Computed values

At the harmonic transition-state theory on optB88-vdW//rev-vdW-DF2 level, the reaction RhHCl2* + H* → RhCl2* + H2* on the Rh(111) surface (remark: the same calculation in rev-vdW-DF2 missed its lab check on barriers; only an estimate, as no saddle converged) shows a log10 of the forward reaction rate per site in s⁻¹ at unit coverages and 200 °C of 8.2, a log10 of the forward reaction rate per site in s⁻¹ at unit coverages and 300 °C of 9.1, a log10 of the forward reaction rate per site in s⁻¹ at unit coverages and 400 °C of 9.7 and a log10 of the site-normalized backward rate constant in s⁻¹ at unit coverages, 300 °C of 12.3.
At the r²SCAN+rVV10 level, MeCHO adsorbed on amorphous Al2O3 with 7.2 OH per nm² (adsorbed without dissociation, 0.90/nm²) (remark: one small patch, and a learned potential made the glass; the surface is metastable, as it has a lower form; at best metastable, as a reacted form is lower in r2SCAN+rVV10) shows a substrate deformation energy E_def,sub of 0.46 eV, a deformation energy of the adsorbate of 0.05 eV, an interaction energy between the distorted adsorbate and distorted surface of -1.59 eV and a nonlocal dispersion contribution to the adsorption energy of -0.19 eV.
At the rev-vdW-DF2 level, the reaction SiF2I2* → SiF2I* + I* on Si-terminated NbSi2(10-12) (remark: the saddle is mainly another motion than the bond's breaking) shows a length of the breaking Si-I bond in the transition state of 2.53 Å, an imaginary frequency of the transition state (magnitude, rigid slab) of 8 cm^-1, a net adsorbate charge at the transition state from Bader analysis of -0.10 e and a zero-point energy contribution to the forward activation barrier of -0.01 eV.
At the HSE06+rVV10 on r²SCAN+rVV10 geometries level, isolated Ta atom on free-standing monolayer 1H-MoS2 with one Re-for-Mo substitution (remark: the same calculation in r2SCAN+rVV10 missed its lab check) shows an energy at the top of the pass-through barrier, relative to the atom far from the sheet of -3.81 eV and an energy at the top of the pass-through path measured from the adatom state on the pristine monolayer of -0.88 eV.
According to CCSD(T)//PBE0-D3(BJ), the gas-phase reaction WF6 + H2O → WF5(OH) + HF (remark: not checked against measurements; the barrier from the reactants' complex may be much higher) has an apparent enthalpy barrier of the single step at 298 K, relative to infinitely separated reactants of 78.5 kJ mol⁻¹.
According to RPBE//rev-vdW-DF2, the CH3CC_ads → CH2CC_ads + H_ads step on the Ru/Si-terminated surface of CsCl-type RuSi(110) (remark: not checked against measurements) has a reaction energy E_rxn, non-interacting separate adsorbates of 0.55 eV.
According to r²SCAN+rVV10, bis(ethylbenzene)molybdenum adsorbed on a full inhibitor layer of butylphosphonic acid (bound by BuPO3H2 → PC4H10O3* + ½ H2; 5.9 per nm²), less one molecule per cell, on bare Mo(110) (1.54 nm² cell) (remark: the reference layer relaxed to a lower form) has a nearest-neighbour distance from the molecule's C to inhibitor H of 2.48 Å, a precursor Mo height above the top non-hydrogen atom of the undisturbed layer of 3.1 Å and an adsorbate net charge from Bader analysis of 0.02 e.
At the rev-vdW-DF2 level, the reaction CH3NC(CH3)NCH* → CH3NC(CH3)NC* + H* on Ni(111) (remark: not checked against measurements) shows a reaction energy E_rxn, non-interacting separate adsorbates of -0.38 eV.
At the LC-ωPBE-D3(BJ)/SMD//B3LYP-D4 level, the cleavage of the Ge–Si bond by aqueous HF2⁻ in the Ge(OH)2F-SiH3 cluster model of SiGe (3 extra explicit H2O, [etchant] = 1 M, associative pathway) (remark: this method missed its lab check; B3LYP-D4 and ωB97M-V disagree, so the saddle may be misplaced; ωB97M-V's barriers for Ge and SiGe are far above those from measured etch rates) shows an activation free energy at 25 °C (largest rise from the reactants or any earlier minimum) of 173.9 kJ mol⁻¹ and a base-10 logarithm of the per-bond Eyring rate in s⁻¹ at 25 °C and an etchant concentration of 1 mol L⁻¹ of -17.7.
According to r2SCAN, a Zn atom (bonded to 4 O at 1.93 to 2.10 Å) in a-In-Zn-O (cation ratio In:Zn = 1:2) (melt-quench model no. 2, without defects) (remark: such values missed their lab check; a learned potential made the glass; the sign means little, as η is near 1) has a ⁶⁷Zn NMR quadrupolar coupling parameter C_Q of 17.9 MHz and an EFG tensor asymmetry of 0.97.
At the r²SCAN on r²SCAN+rVV10 geometries level, the (11-20)-oriented 180° domain wall in Al0.833Sc0.083Y0.083N with the wurtzite structure (armchair polarity-inversion boundary, single sample of random alloy occupancy over 240 sites) (remark: not checked against measurements) shows a domain wall energy density of 239 mJ/m² and an average domain wall migration barrier per unit area for a one-step advance of a flat wall of 237 mJ/m².
At the HSE06-D3//r²SCAN+rVV10 level, NH3 adsorbed on hydroxylated monoclinic HfO2(-111), with 2.3 terminal OH, 2.3 bridging OH and 2.3 H2O per nm² (coverage 0.76 per nm², intact) (remark: not checked against measurements) shows an adsorption energy (negative if bound) of -1.15 eV.
According to r²SCAN+rVV10, a free-standing (011) slab of polar orthorhombic (Pca21) ZrO2 with 5 cation layers (c as the polar axis, unpassivated) (remark: not checked against measurements; it may have no barrier to the lower form; only metastable) has an ECoN in cation layer 1 (numbered from the positive face of the polarization) of 5.3, an ECoN in cation layer 2 (numbered from the positive face of the polarization) of 6.7, an ECoN in cation layer 3 (numbered from the positive face of the polarization) of 6.3, an ECoN in cation layer 4 (numbered from the positive face of the polarization) of 6.3 and an ECoN in cation layer 5 (numbered from the positive face of the polarization) of 5.3.
According to HSE06-D3//r²SCAN+rVV10, α-cristobalite SiO2(101) with 4.9 F per nm² and adsorbed PH3 (adsorbed without dissociation, 0.61/nm²) (remark: not checked against measurements) has an adsorption energy (negative if bound) of -0.28 eV.
At the HSE06 on r²SCAN geometries level, an O atom (bonded to 2 In and 2 Zn at 1.92 to 2.16 Å) in amorphous InGaZnO4 with a low mass density of 5.24 g cm⁻³ (melt-quench model no. 2, without defects) (remark: such values missed their lab check; a learned potential made the glass) shows a ¹⁷O QCC (C_Q) of 2.30 MHz.
According to harmonic transition-state theory on rev-vdW-DF2, the reaction SiHF* → SiH* + F* on Si-terminated Mo3Si(110) (remark: this method missed its lab check on barriers) has a lg(k_fwd/s⁻¹) at 200 °C of 5.4, a lg(k_fwd/s⁻¹) at 300 °C of 6.7, a lg(k_fwd/s⁻¹) at 400 °C of 7.6 and a log10 of the site-normalized backward rate constant in s⁻¹ at unit coverages, 300 °C of 7.7.